DFT results

intermetallic LaPtCu4 (F-43m) by optB88-vdW → mean density of states in a window of roughly ±0.4 eV centred on EF 0.448 states/eV per atom
PdNb2S6 (C2/m), sheet, 2 layers by optB88-vdW → cleaving energy 0.5 J m-2
intermetallic ScZrZn2 (Fm-3m) by HSE06 → calculated VBM–CBM gap 0.0 eV
PdAuCu2In4Sn8 (C2/m) by PBEsol → mean density of states in a window of roughly ±0.4 eV centred on EF 0.446 states/eV per atom, mixing energy relative to AuCuIn2Sn4 and PdCuIn2Sn4 in the P2/m structure -0.235 meV atom⁻¹